Calculations on the reaction Ti(N(CH3)2)4(g) + 3 Al(CH3)3(g) → Al3Ti(s) + 4 CH3NCH2(g) + 5/2 C2H6(g) + 4 CH4(g) with rev-vdW-DF2 (remark: this method missed its lab check, putting depositions too far uphill) yield a ΔE_elec of reaction of 0.77 eV, a reaction free energy at 200 °C with each gas at 1 bar of -2.62 eV, a reaction free energy at 300 °C with each gas at 1 bar of -3.30 eV and a reaction free energy at 400 °C with each gas at 1 bar of -3.95 eV.
Calculations on the conversion of RhH(PF₃)₄(g) + 2 O₂(g) into elemental Rh(s) + 4 POF₃(g) + 1/2 H₂(g) with r2SCAN+rVV10//rev-vdW-DF2 (remark: this method missed its lab check, putting depositions too far uphill) yield a ΔE_elec of reaction of -9.73 eV, a reaction free energy at 200 °C with each gas at 1 bar of -10.49 eV, a reaction free energy at 300 °C with each gas at 1 bar of -10.64 eV and a reaction free energy at 400 °C with each gas at 1 bar of -10.78 eV.
Calculations on the reaction Ru(acac)3(g) + 3/2 Si2H6(g) → Ru(s) + 3 SiH3OC(CH3)(CHC(CH3)(O))(g) (acac: acetylacetonate) with rev-vdW-DF2 (remark: this method missed its lab check, putting depositions too far uphill) yield a ΔE_elec of reaction of -1.79 eV, a reaction free energy at 200 °C with each gas at 1 bar of -2.24 eV, a reaction free energy at 300 °C with each gas at 1 bar of -2.34 eV and a reaction free energy at 400 °C with each gas at 1 bar of -2.44 eV.
With optB88-vdW//rev-vdW-DF2, we obtain for the reaction 2 MoOCl3(g) + 2 SiH4(g) → Mo(s) + MoO2Cl2(g) + 2 SiCl2(g) + 4 H2(g) (remark: this method missed its lab check, putting depositions too far uphill) a ΔE_elec of reaction of 0.17 eV, a reaction free energy at 200 °C with each gas at 1 bar of -1.55 eV, a reaction free energy at 300 °C with each gas at 1 bar of -1.86 eV and a reaction free energy at 400 °C with each gas at 1 bar of -2.19 eV.
Calculations on the reaction Ir(Me-amd)(CO)2(g) → Ir(s) + CH3NC(CH3)NCH2(g) + 2 CO(g) + 1/2 H2(g) (Me-amd: N,N'-dimethylacetamidinate) with rev-vdW-DF2 (remark: this method missed its lab check, putting depositions too far uphill) yield a ΔE_elec of reaction of 2.55 eV, a reaction free energy at 200 °C with each gas at 1 bar of 0.64 eV, a reaction free energy at 300 °C with each gas at 1 bar of 0.30 eV and a reaction free energy at 400 °C with each gas at 1 bar of -0.04 eV.
Calculations on the reaction Ru(acac)3(g) + 1/2 Si2H6(g) → RuSi(s) + 3 CH3CHO(g) + 3 C2H4(g) + 3 CO(g) (acac: acetylacetonate) with r2SCAN+rVV10//rev-vdW-DF2 (remark: this method missed its lab check, putting depositions too far uphill) yield a ΔE_elec of reaction of 5.19 eV, a reaction free energy at 200 °C with each gas at 1 bar of -1.13 eV, a reaction free energy at 300 °C with each gas at 1 bar of -2.35 eV and a reaction free energy at 400 °C with each gas at 1 bar of -3.55 eV.
With optB88-vdW//rev-vdW-DF2, we obtain for the reaction RuH2(PF3)4(g) + 1/2 [Al(N(CH3)2)3]2(g) → RuAl(s) + 3/2 HN(CH3)2(g) + 4 PF3(g) + 3/2 CH3NCH2(g) + H2(g) (remark: this method missed its lab check, putting depositions too far uphill) a ΔE_elec of reaction of 4.59 eV, a reaction free energy at 200 °C with each gas at 1 bar of -0.79 eV, a reaction free energy at 300 °C with each gas at 1 bar of -1.81 eV and a reaction free energy at 400 °C with each gas at 1 bar of -2.82 eV.
Calculations on the reaction 2 Rh(acac)(CO)2(g) + 5 Al(CH3)3(g) → Rh2Al5(s) + 2 CH3CCC(CH3)O(g) + 13/2 C2H2(g) + 6 CO(g) + 17 H2(g) (acac: acetylacetonate) with rev-vdW-DF2 (remark: this method missed its lab check, putting depositions too far uphill) yield a ΔE_elec of reaction of 26.09 eV, a reaction free energy at 200 °C with each gas at 1 bar of 8.02 eV, a reaction free energy at 300 °C with each gas at 1 bar of 5.01 eV and a reaction free energy at 400 °C with each gas at 1 bar of 1.97 eV.
Calculations on the reaction TiCpCl3(g) + 7/6 Si3H8(g) → TiSi2(s) + CpH(g) + 3/2 SiCl2(g) + 25/6 H2(g) with r2SCAN+rVV10//rev-vdW-DF2 (remark: this method missed its lab check, putting depositions too far uphill) yield a ΔE_elec of reaction of 3.07 eV, a reaction free energy at 200 °C with each gas at 1 bar of 0.39 eV, a reaction free energy at 300 °C with each gas at 1 bar of -0.11 eV and a reaction free energy at 400 °C with each gas at 1 bar of -0.62 eV.
Calculations on the reaction TaF5(g) + 13/4 Si3H8(g) → TaSi2(s) + 5/4 SiF4(g) + 13/2 SiH4(g) with optB88-vdW//rev-vdW-DF2 (remark: this method missed its lab check, putting depositions too far uphill) yield a ΔE_elec of reaction of -2.99 eV, a reaction free energy at 200 °C with each gas at 1 bar of -4.31 eV, a reaction free energy at 300 °C with each gas at 1 bar of -4.56 eV and a reaction free energy at 400 °C with each gas at 1 bar of -4.79 eV.
Calculations on the reaction 2 Ru(dmbd)(CO)3(g) + 9 SiH2Cl2(g) → Ru2Si3(s) + 6 SiHCl3(g) + 4 CH3CCH(g) + 6 CO(g) + 8 H2(g) (dmbd: 2,3-dimethylbutadiene) with RPBE//rev-vdW-DF2 (remark: this method missed its lab check, putting depositions too far uphill) yield a ΔE_elec of reaction of 8.78 eV, a reaction free energy at 200 °C with each gas at 1 bar of -0.76 eV, a reaction free energy at 300 °C with each gas at 1 bar of -2.48 eV and a reaction free energy at 400 °C with each gas at 1 bar of -4.20 eV.
Calculations on the reaction 2 Ni(CH2CHCH2)Cp(g) + 1/2 Si2Cl6(g) + 11/10 H2(g) → Ni2Si(s) + 16/5 CpH(g) + 3 HCl(g) with rev-vdW-DF2 (remark: this method missed its lab check, putting depositions too far uphill) yield a ΔE_elec of reaction of 0.13 eV, a reaction free energy at 200 °C with each gas at 1 bar of -1.78 eV, a reaction free energy at 300 °C with each gas at 1 bar of -2.14 eV and a reaction free energy at 400 °C with each gas at 1 bar of -2.50 eV.
Calculations on the reaction Co(CO)3(NO)(g) + 3/2 Al(CH3)2Cl(g) → CoAl(s) + 1/2 AlCl3(g) + HCN(g) + 4 CO(g) + 2 H2(g) + CH4(g) with optB88-vdW//rev-vdW-DF2 (remark: this method missed its lab check, putting depositions too far uphill) yield a ΔE_elec of reaction of 2.63 eV, a reaction free energy at 200 °C with each gas at 1 bar of -1.38 eV, a reaction free energy at 300 °C with each gas at 1 bar of -2.09 eV and a reaction free energy at 400 °C with each gas at 1 bar of -2.80 eV.
Calculations on the reaction Ni(iPr-dad)2(g) + 2/3 Si3H8(g) → NiSi2(s) + iPr-dad(g) + CH3CHCH2(g) + CH2CCH2(g) + 2 HCN(g) + 14/3 H2(g) (iPr-dad: 1,4-diisopropyl-1,4-diazabutadiene) with rev-vdW-DF2 (remark: this method missed its lab check, putting depositions too far uphill) yield a ΔE_elec of reaction of 4.96 eV, a reaction free energy at 200 °C with each gas at 1 bar of -1.56 eV, a reaction free energy at 300 °C with each gas at 1 bar of -2.73 eV and a reaction free energy at 400 °C with each gas at 1 bar of -3.89 eV.
With optB88-vdW//rev-vdW-DF2, we obtain for the reaction RhH(PF3)4(g) + AlI3(g) + H2(g) → RhAl(s) + 4 PF3(g) + 3 HI(g) (remark: this method missed its lab check, putting depositions too far uphill) a ΔE_elec of reaction of 2.64 eV, a reaction free energy at 200 °C with each gas at 1 bar of -0.54 eV, a reaction free energy at 300 °C with each gas at 1 bar of -1.13 eV and a reaction free energy at 400 °C with each gas at 1 bar of -1.71 eV.
Calculations on the reaction 2 Co(CO)4(g) + 1/2 Si2Cl6(g) + 3/2 H2(g) → Co2Si(s) + 8 CO(g) + 3 HCl(g) with optB88-vdW//rev-vdW-DF2 (remark: this method missed its lab check, putting depositions too far uphill) yield a ΔE_elec of reaction of 5.77 eV, a reaction free energy at 200 °C with each gas at 1 bar of 0.90 eV, a reaction free energy at 300 °C with each gas at 1 bar of -0.03 eV and a reaction free energy at 400 °C with each gas at 1 bar of -0.95 eV.